DFT results

SiMe3(NH2), 200 °C was studied in PBE-D3, where its transition state energy E_TS on the oxide surface equals 0.43 eV, its ΔE_rxn on oxide equals -0.77 eV and its common logarithm of the covered fraction of the less reactive surface equals -7.30.